With DFT (PBEsol), we obtain for the neutral uranium vacancy (V_U) in trigonal N2 S1 U2 (space group P-3m1, #164) (30-site supercell) a mean outward shift of the defect site's first shell of neighbours of 0.254 Å and a largest shift of a host atom of 0.265 Å.
Calculations on the neutral titanium vacancy (V_Ti) (site 2 of 2) in hexagonal intermetallic Ti6CuAl (space group P-6m2, #187) (24-site supercell) with r2SCAN meta-GGA yield a mean outward shift of the defect site's first shell of neighbours of -0.045 Å and a largest shift of a host atom of 0.203 Å.
Calculations on a neutral Al vacancy (site 1 of 3) in Ag3ZnAl6 (space group P-3m1) (40-atom cell) with r2SCAN meta-GGA yield a mean outward shift of the defect site's first shell of neighbours of -0.018 Å and a largest shift of a host atom of 0.072 Å.
With r2SCAN meta-GGA, we obtain for neutral boron on the arsenic site (B_As) (site 3 of 3) in rhombohedral As3 B5 P1 Sb1 (space group R3m, #160) (40-site supercell) a mean outward shift of the defect site's first shell of neighbours of -0.232 Å and a largest shift of a host atom of 0.239 Å.
With r2SCAN meta-GGA, we obtain for the neutral gallium vacancy (V_Ga) in orthorhombic intermetallic OsGa2 (space group Fddd, #70) (36-site supercell) a mean outward shift of the defect site's first shell of neighbours of -0.084 Å and a largest shift of a host atom of 0.287 Å.
With r2SCAN meta-GGA, we obtain for neutral strontium on the rhodium site (Sr_Rh) (site 3 of 3) in tetragonal strontium yttrium rhodium antimonide Sr2YRh4Sb3 (space group P-4m2, #115) (30-site supercell) a mean outward shift of the defect site's first shell of neighbours of 0.267 Å and a largest shift of a host atom of 1.090 Å.
With r2SCAN meta-GGA, we obtain for neutral vanadium on the manganese site in orthorhombic intermetallic V6MnRu (space group Amm2, #38) (32-site supercell) a mean outward shift of the defect site's first shell of neighbours of 0.039 Å and a largest shift of a host atom of 0.053 Å.
Calculations on a neutral Ga vacancy (next to 8 Ga and 4 Mg) in MgZnGa6 (space group P4/mmm) (32-atom cell) with DFT (PBEsol) yield a mean outward shift of the defect site's first shell of neighbours of -0.070 Å and a largest shift of a host atom of 0.344 Å.
With r2SCAN meta-GGA, we obtain for the neutral vanadium vacancy (Vac_V) (site 3 of 3) in tetragonal ordered V3W0.5Mo0.5 (space group P4/mmm, #123) (32-site supercell) a mean outward shift of the defect site's first shell of neighbours of -0.116 Å and a largest shift of a host atom of 0.124 Å.
Calculations on the neutral germanium vacancy (V_Ge) in tetragonal manganese germanide Mn3Ge (space group I4/mmm, #139) (32-site supercell) with DFT (PBEsol) yield a mean outward shift of the defect site's first shell of neighbours of -0.057 Å and a largest shift of a host atom of 0.096 Å.
With HSE06 hybrid DFT, we obtain for neutral selenium on the cadmium site (Se_Cd) (site 5 of 6) in monoclinic ordered CdSe0.875Te0.125 (space group Pm, #6) (32-site supercell) a mean outward shift of the defect site's first shell of neighbours of 0.070 Å and a largest shift of a host atom of 0.135 Å.
Calculations on a neutral Ba vacancy in Ba2ZrRuO6 (space group Fm-3m) (30-atom cell) with r2SCAN meta-GGA yield a mean outward shift of the defect site's first shell of neighbours of 0.043 Å and a largest shift of a host atom of 0.116 Å.
Calculations on neutral sulfur on the molybdenum site (S_Mo) (next to 4 S and 2 Se) in monoclinic Mo1 S2 Se2 V1 (space group Pm, #6) (24-site supercell) with r2SCAN+D3(BJ) yield a mean outward shift of the defect site's first shell of neighbours of 0.046 Å and a largest shift of a host atom of 0.192 Å.
With r2SCAN meta-GGA, we obtain for the neutral phosphorus vacancy (V_P) in tetragonal radium cadmium phosphide RaCd2P2 (space group I4/mmm, #139) (25-site supercell) a mean outward shift of the defect site's first shell of neighbours of -0.174 Å and a largest shift of a host atom of 0.179 Å.
Calculations on the neutral antimony vacancy (V_Sb) (site 3 of 3) in tetragonal indium aluminum antimonide In5AlSb6 (space group P-4m2, #115) (24-site supercell) with r2SCAN meta-GGA yield a mean outward shift of the defect site's first shell of neighbours of -0.279 Å and a largest shift of a host atom of 0.652 Å.
With r2SCAN meta-GGA, we obtain for the neutral magnesium vacancy (V_Mg) in tetragonal intermetallic MgPt5Ga (space group P4/mmm, #123) (28-site supercell) a mean outward shift of the defect site's first shell of neighbours of -0.062 Å and a largest shift of a host atom of 0.067 Å.
Calculations on a neutral Ge vacancy (next to 2 Ge and 8 Ti) in Ti4WGe3 (space group C2/c) (32-atom cell) with r2SCAN meta-GGA yield a mean outward shift of the defect site's first shell of neighbours of -0.038 Å and a largest shift of a host atom of 0.116 Å.
Calculations on a neutral Al vacancy in In5Al (space group Cmmm) (36-atom cell) with r2SCAN meta-GGA yield a mean outward shift of the defect site's first shell of neighbours of 0.071 Å and a largest shift of a host atom of 0.765 Å.
With r2SCAN meta-GGA, we obtain for a neutral Rh vacancy in ScHfIrRh (space group F-43m) (32-atom cell) a mean outward shift of the defect site's first shell of neighbours of -0.048 Å and a largest shift of a host atom of 0.059 Å.
With r2SCAN meta-GGA, we obtain for the neutral silver vacancy (V_Ag) in monoclinic calcium silver iridium fluoride CaAg2IrF8 (space group P2/m, #10) (36-site supercell) a mean outward shift of the defect site's first shell of neighbours of 0.099 Å and a largest shift of a host atom of 0.356 Å.
With r2SCAN meta-GGA, we obtain for neutral niobium on the aluminum site (Nb_Al) (site 1 of 6) in monoclinic intermetallic Ta2NbNi3Al6 (space group Cm, #8) (36-site supercell) a mean outward shift of the defect site's first shell of neighbours of 0.017 Å and a largest shift of a host atom of 0.126 Å.
Calculations on the neutral selenium vacancy (V_Se) (site 3 of 3) in rhombohedral Cd7 S4 Se3 (space group R3m, #160) (42-site supercell) with DFT (PBEsol) yield a mean outward shift of the defect site's first shell of neighbours of -0.524 Å and a largest shift of a host atom of 0.771 Å.
With r2SCAN meta-GGA, we obtain for a neutral O vacancy (site 1 of 2) in BaSr2Ti3O9 (space group P-3m1) (30-atom cell) a mean outward shift of the defect site's first shell of neighbours of 0.126 Å and a largest shift of a host atom of 0.147 Å.
With DFT (PBEsol), we obtain for the neutral aluminum vacancy (V_Al) (site 2 of 2) in monoclinic Al2 As5 Ga4 P1 (space group Pm, #6) (24-site supercell) a mean outward shift of the defect site's first shell of neighbours of -0.293 Å and a largest shift of a host atom of 0.407 Å.